When KFeRhCl6 [P312] is calculated with r²SCAN+U+rVV10 shifted to the HSE06 gap, the refractive index at long wavelengths is 1.90, the electronic permittivity is 3.63, the refractive index at 589 nm is 1.99, the birefringence at long wavelengths is 0.066, the birefringence at 589 nm is 0.101 and the onset of direct absorption at 1 per μm is 2.64 eV.
When mottramite (lead copper vanadate hydroxide) is calculated with r²SCAN shifted to the HSE06 gap, the refractive index at long wavelengths is 2.12, the electronic permittivity is 4.48, the refractive index at 589 nm is 2.18, the birefringence at long wavelengths is 0.083, the birefringence at 589 nm is 0.087 and the Abbe number is 24.
When La2CoGaO6 [R-3] is calculated with r²SCAN+U shifted to the HSE06 gap, the refractive index at long wavelengths is 2.21, the electronic permittivity is 4.90, the refractive index at 589 nm is 2.28, the birefringence at long wavelengths is 0.039, the birefringence at 589 nm is 0.042 and the Abbe number is 25.
We ran r²SCAN shifted to the HSE06 gap on monoclinic Np₃PaK₄O₁₂ [C2/m] and found that its refractive index at long wavelengths is 1.99, its electronic permittivity is 3.95, its refractive index at 589 nm is 2.05, its birefringence at long wavelengths is 0.064, its birefringence at 589 nm is 0.111 and its Abbe number is 19.
When Na4Ra3Sb4 [Immm] is calculated with r²SCAN+rVV10 shifted to the HSE06 gap, the refractive index at long wavelengths is 3.01, the electronic permittivity is 9.09, the refractive index at 589 nm is 3.45, the birefringence at long wavelengths is 0.233, the birefringence at 589 nm is 0.422 and the onset of direct absorption at 1 per μm is 0.63 eV.
When monoclinic UPb₃Na₂Se₆ [C2/m] is calculated with r²SCAN+rVV10 shifted to the HSE06 gap, the refractive index at long wavelengths is 2.74, the electronic permittivity is 7.52, the refractive index at 589 nm is 3.05, the birefringence at long wavelengths is 0.133, the birefringence at 589 nm is 0.289 and the onset of direct absorption at 1 per μm is 2.14 eV.
We ran r²SCAN+rVV10 shifted to the HSE06 gap on monoclinic Hg₂Rb₂Te₂S [C2/m] and found that its refractive index at long wavelengths is 2.70, its electronic permittivity is 7.31, its refractive index at 589 nm is 2.94, its birefringence at long wavelengths is 0.429, its birefringence at 589 nm is 0.535 and its onset of direct absorption at 1 per μm is 1.55 eV.
When monoclinic C₁₄H₁₂N₂O₄S [P2₁] is calculated with r²SCAN+rVV10 shifted to the HSE06 gap, the refractive index at long wavelengths is 1.79, the electronic permittivity is 3.19, the refractive index at 589 nm is 1.84, the birefringence at long wavelengths is 0.356, the birefringence at 589 nm is 0.409 and the Abbe number is 19.
We ran r²SCAN+rVV10 shifted to the HSE06 gap on SrSn3Cl8 [Pm-3m] and found that its refractive index at long wavelengths is 2.10, its electronic permittivity is 4.39, its refractive index at 589 nm is 2.18, its Abbe number is 19, its onset of direct absorption at 1 per μm is 4.33 eV and its theoretical onset above band gap is 0.86 eV.
When KInBr3 [P-3] is calculated with r²SCAN+rVV10 shifted to the HSE06 gap, the refractive index at long wavelengths is 1.91, the electronic permittivity is 3.64, the refractive index at 589 nm is 1.99, the birefringence at long wavelengths is 0.081, the birefringence at 589 nm is 0.137 and the Abbe number is 15.
We ran r²SCAN+rVV10 shifted to the HSE06 gap on trigonal La₂PbBr₂ [P3̄m1] and found that its refractive index at long wavelengths is 3.44, its electronic permittivity is 11.9, its refractive index at 589 nm is 2.79, its birefringence at long wavelengths is 0.681, its birefringence at 589 nm is 1.515 and its onset of direct absorption at 1 per μm is 0.82 eV.
We ran r²SCAN+U shifted to the HSE06 gap on CoReO4 [Cmmm] and found that its refractive index at long wavelengths is 2.71, its electronic permittivity is 7.33, its refractive index at 589 nm is 3.09, its birefringence at long wavelengths is 0.747, its birefringence at 589 nm is 0.999 and its onset of direct absorption at 1 per μm is 2.29 eV.
When triclinic AlPbAg₂F₈ [P1̄] is calculated with r²SCAN shifted to the HSE06 gap, the refractive index at long wavelengths is 2.33, the electronic permittivity is 5.43, the refractive index at 589 nm is 1.55, the birefringence at long wavelengths is 1.513, the birefringence at 589 nm is 0.599 and the onset of direct absorption at 1 per μm is 0.80 eV.
We ran r²SCAN+rVV10 shifted to the HSE06 gap on monoclinic NpCs₂Se₃ [C2/m] and found that its refractive index at long wavelengths is 2.26, its electronic permittivity is 5.12, its refractive index at 589 nm is 2.64, its birefringence at long wavelengths is 0.130, its birefringence at 589 nm is 0.419 and its onset of direct absorption at 1 per μm is 2.11 eV.
When K5AuF8 [I-4] is calculated with r²SCAN shifted to the HSE06 gap, the refractive index at long wavelengths is 1.48, the electronic permittivity is 2.21, the refractive index at 589 nm is 1.50, the birefringence at long wavelengths is 0.087, the birefringence at 589 nm is 0.095 and the Abbe number is 53.
We ran r²SCAN+rVV10 shifted to the HSE06 gap on orthorhombic PbCsPSe₄ [Pnma] and found that its refractive index at long wavelengths is 2.50, its electronic permittivity is 6.27, its refractive index at 589 nm is 2.72, its birefringence at long wavelengths is 0.104, its birefringence at 589 nm is 0.177 and its onset of direct absorption at 1 per μm is 2.62 eV.
We ran r²SCAN+rVV10 shifted to the HSE06 gap on C6H16I2N2Pd [C2/c] and found that its refractive index at long wavelengths is 1.89, its electronic permittivity is 3.59, its refractive index at 589 nm is 1.99, its birefringence at long wavelengths is 0.250, its birefringence at 589 nm is 0.361 and its onset of direct absorption at 1 per μm is 2.83 eV.
We ran r²SCAN shifted to the HSE06 gap on monoclinic NpPO₄F [C2/m] and found that its refractive index at long wavelengths is 1.74, its electronic permittivity is 3.02, its refractive index at 589 nm is 1.77, its birefringence at long wavelengths is 0.034, its birefringence at 589 nm is 0.040 and its Abbe number is 38.
When wülfingite (zinc dihydroxide) is calculated with r²SCAN shifted to the HSE06 gap, the refractive index at long wavelengths is 1.56, the electronic permittivity is 2.45, the refractive index at 589 nm is 1.58, the birefringence at long wavelengths is 0.002, the birefringence at 589 nm is 0.002 and the Abbe number is 48. Experiment gives it a refractive index of 1.5705 (at 589 nm, least principal value).
We ran r²SCAN+U shifted to the HSE06 gap on monoclinic CoLi₂Na₂TeO₆ [C2] and found that its refractive index at long wavelengths is 1.79, its electronic permittivity is 3.20, its refractive index at 589 nm is 1.82, its birefringence at long wavelengths is 0.058, its birefringence at 589 nm is 0.065 and its Abbe number is 40.
We ran r²SCAN+rVV10 shifted to the HSE06 gap on PdC10N2H10Cl2 [P-1] and found that its refractive index at long wavelengths is 1.84, its electronic permittivity is 3.38, its refractive index at 589 nm is 1.89, its birefringence at long wavelengths is 0.290, its birefringence at 589 nm is 0.315 and its Abbe number is 24.
When SrInIO6 [P-31c] is calculated with r²SCAN shifted to the HSE06 gap, the refractive index at long wavelengths is 1.79, the electronic permittivity is 3.19, the refractive index at 589 nm is 1.81, the birefringence at long wavelengths is 0.044, the birefringence at 589 nm is 0.046 and the Abbe number is 43.
When tetragonal NbTaCu₆Te₈ [P4̄m2] is calculated with r²SCAN+rVV10 shifted to the HSE06 gap, the refractive index at long wavelengths is 3.11, the electronic permittivity is 9.67, the refractive index at 589 nm is 3.95, the birefringence at long wavelengths is 0.000, the birefringence at 589 nm is 0.003 and the onset of direct absorption at 1 per μm is 2.14 eV.
We ran r²SCAN shifted to the HSE06 gap on monoclinic Pt₂Ti₂GeSi [Pm] and found that its refractive index at long wavelengths is 3.88, its electronic permittivity is 15.0, its refractive index at 589 nm is 4.72, its birefringence at long wavelengths is 0.003, its birefringence at 589 nm is 0.006 and its onset of direct absorption at 1 per μm is 2.50 eV.